compound, space group, case, method, isotropic aggregate V_S [km s⁻¹], Debye temperature (elastic) [K], expt.
germanium (Ge), -, -, PET-MAD-S 1.6 (machine-learned potential), 2.617, 304.2, "transverse speed of sound = 3.2 km/s (cubic), Debye temperature = 370 K (diamond)"
ordered AlAs0.5Sb0.5, "P3m1, trigonal", -, PBE+D4, 2.898, 324.2, -
Nb2S5, "Pmmn, orthorhombic", -, r²SCAN, 1.450, 157.6, -
Au3Ge4PdSr2, "Ibam, orthorhombic", ordered Ibam structure with 50% unlike-atom pairs, PET-OMat-S (machine-learned potential), 1.578, 189.4, -
N2NbTi, "Imma, orthorhombic", -, MACE-MPA-0 (machine-learned potential), 4.193, 643.5, -
As4BaCaMg4, "P2/m, monoclinic", -, PBEsol, 3.023, 341.2, -
ordered Ta0.5Nb0.5C, "C2/m, monoclinic", C2/m ordering, PET-MAD-S 1.6 (machine-learned potential), 3.453, 510.9, -
ScTaInC, P3m1, P3m1 order with 33% unlike pairs, SevenNet-l3i5 (machine-learned potential), 2.625, 340.5, -
Al4SbAs3, Pmm2, -, r²SCAN, 3.271, 372.9, -
Ga3AlP3Sb, Amm2, -, r²SCAN, 3.371, 394.8, -
CuNiZn2, "Pmmm, orthorhombic", -, AM05, 2.380, 348.9, -
AgBr3Cl3Cs2In, "Cmcm, orthorhombic", -, PET-OMAD-S (machine-learned potential), 1.592, 169.8, -